First-principles data

Calculations on an orthorhombic Al$_8$Ir$_2$V(001) slab [No. 71] (film thickness 5.5 Å) with r2SCAN yield a work function Φ of 4.5 eV.
Calculations on a hexagonal Bi$_2$Sn$_3$PdSr$_3$(10$\bar{1}$0) slab [No. 189] (film thickness 14.1 Å) with r2SCAN (remark: doubtful) yield a work function Φ of 3.0 eV.
Calculations on a neutral O interstitial in Ca2PdCuP2 [P-6m2] (24-atom cell, from the pure elements) with OFR2 (remark: doubtful: it includes the strain energy of another functional's geometry) yield an E$_{form}$ of -2.7 eV.
With HSE06, we obtain for cubic ZrAg$_3$KSe$_4$ [No. 215] an enthalpy of formation of -0.9 eV/atom.
With optB88-vdW, we obtain for monoclinic NbTa$_3$C [No. 12] (remark: doubtful: it includes the strain energy of another functional's geometry) an enthalpy of formation of -0.3 eV/atom.
Calculations on BiSb3Si6S18 [P3] with r2SCAN yield a calculated E$_g$ of 2.3 eV.
Calculations on monoclinic AgLiSb$_2$O$_4$ [No. 6] with PBEsol yield an average high-frequency dielectric constant of 5.551 and a static refractive index n(0) averaged over directions of 2.356.
Calculations on A15 Nb$_3$Si with r2SCAN yield a density of states within about 0.4 eV of the Fermi energy of 1.032 states/eV per atom.
With LDA, we obtain for a hexagonal Sn$_2$Ga$_3$RhY$_3$(10$\bar{1}$0) slab [No. 189] (film thickness 18.6 Å) (remark: doubtful: it includes the strain energy of another functional's geometry) a surface energy per unit area of 1.1 J m⁻².
Calculations on the (001) surface of CsC2N5 [C2/c] (12.0 Å film) with r2SCAN+SOC yield an electron affinity (EA) of 2.1 eV.
With r2SCANh, we obtain for Na3TeH [Pm-3m] a calculated E$_g$ of 3.9 eV.
Calculations on rhombohedral Al$_4$CuNi$_2$ [No. 166] with rev-vdW-DF2 yield a density of states within about 0.2 eV of the Fermi energy of 0.343 states/eV per atom.